* polar Pca2₁ phase of Hf0.5Zr0.5O2 with 3.12 cat.% Sr and compensating vacancies on 1.56% of O sites, single-domain (001) epitaxial film at -2% in-plane biaxial strain, single Zr16Hf15SrO63 SQS, 1 ∥ long axis, 3 ∥ polarization defined relative to the fluorite phase: GGA-PBEsol (remark: not checked against measurements) e33 -0.86 C/m², e31 -0.68 C/m², e32 -1.73 C/m², e15 -0.03 C/m², e24 0.77 C/m²
* O in place of one N atom 0.8 Å below the N-terminated ε-TaN(10-11) surface: RPBE on rescaled rev-vdW-DF2 geometries (remark: the same calculation in rev-vdW-DF2 missed its lab check on pure metals) substitution energy (O taken from gaseous H2O minus H2, N returned to gaseous NH3 minus 3/2 H2) -0.24 eV, segregation energy relative to the equivalent site 4.8 Å below the surface (negative if this site is favored) -0.81 eV
* amorphous HfO2 with 6.7 OH per nm², HfCl4 adsorbed on a full inhibitor layer of 2,2,6,6-tetramethyl-3,5-heptanedione (enol) (bound by Hthd + OH* → C11H19O2* + H2O; 1.7 per nm²), less one molecule per cell,, 1.19 nm² cell: r2SCAN+rVV10 (remark: one patch of a glass that a learned potential made) shortest distance from the molecule's Cl to the surface's Hf 2.70 Å, shortest distance from the molecule's Hf to the surface's O 2.08 Å, height of the precursor Hf atom above the topmost heavy atom of the undisturbed layer -4.9 Å, sum of the Bader net atomic charges over the adsorbed molecule -0.20 e
* SnO2(110) (rutile, initially clean) + 7.0 HCl(ads) per nm², removal of one surface atom as H2O(g), 1.29 nm² supercell: HSE06//r2SCAN+rVV10 (remark: not checked against measurements; a rebuilt layer, which a real surface needn't reach; an upper bound; sensitive to the slab's thickness) lowest-energy removal cost among the sites examined, any ligands taken off the surface 0.60 eV
* TiN [Fm-3m], S migration by the interstitial mechanism, at rest S takes a site of N and pushes that atom out, at the highest saddle for diffusion in three dimensions, S next to 2 N and 2 Ti: r²SCAN ħω of S (softer of two modes perpendicular to the path, fixed host) 32 meV, upper local-mode energy ħω_⊥ of sulfur transverse to the path (frozen host) 90 meV
* Zn2SiO4 (amorphous), reaction Si-O + HF → Si-F + H-O of one molecule with one Si-O bond, one site chosen for a low-lying TS, bond length 1.6 Å, attacked Si neighbors: 4 O, leaving O neighbors: 1 Si + 1 Zn, Si–O–Zn angle: 109°: transition-state theory on r2SCAN+rVV10 (remark: not checked against measurements; a learned potential made the glass; other bonds change too; the molecule is no longer intact at the start; rough, as the saddle's unstable mode wasn't resolved; a higher saddle may lie on the way; no tunnelling or back reaction) log₁₀ A (pre-exponential factor A in s⁻¹, with zero-point correction, 25 °C) 12.5, log₁₀ A (pre-exponential factor A in s⁻¹, with zero-point correction, 400 °C) 12.8, log₁₀ A (pre-exponential factor A in s⁻¹, with zero-point correction, 900 °C) 13.0
* reaction Rh(CH2CHCHCH2)Cp(g) + 25/2 H2(g) → Rh(s) + 9 CH4(g): rev-vdW-DF2 (remark: this method missed its lab check, putting depositions too far uphill) reaction energy from total electronic energies -10.90 eV, reaction free energy at 200 °C with each gas at 1 bar -6.87 eV, reaction free energy at 300 °C with each gas at 1 bar -6.43 eV, reaction free energy at 400 °C with each gas at 1 bar -5.95 eV
* gaseous AlH(NEtMe), name: (ethylmethylamido)hydridoaluminium: binary-encounter-Bethe (BEB) theory on Hartree-Fock orbitals with an ωB97M-V threshold (remark: not checked against measurements) total cross section for ionization by electron impact at 50 eV 13.5 Å², total cross section for ionization by electron impact at 70 eV 14.0 Å², total cross section for ionization by electron impact at 100 eV 13.4 Å², total cross section for ionization by electron impact at 200 eV 10.4 Å², total cross section for ionization by electron impact at 500 eV 5.99 Å², total cross section for ionization by electron impact at 1000 eV 3.60 Å²